Simulation summary

B-tantalum pentoxide, interstitial Cr atom (Cr_{i}); r²SCAN; Bader charge of the Cr atom (defect charge 0) 1.24 e
zinc-blende GaSb (F-43m), interstitial Cr; r2SCAN+rVV10; Bader charge of the Cr atom (defect charge +1) 0.72 e
ZrO2 (zirconia) (Pca2_1), Zr-site Cr (CrZr); r²SCAN; Bader charge of the Cr atom (defect charge +2) 2.28 e; Bader charge of the Cr atom (defect charge +1) 2.19 e; Bader charge of the Cr atom (defect charge 0) 2.07 e; Bader charge of the Cr atom (defect charge -1) 1.88 e; Bader charge of the Cr atom (defect charge -2) 1.52 e
hexagonal lanthanum oxide, La-site Cr (CrLa); r²SCAN; Bader charge of the Cr atom (defect charge -3) 0.56 e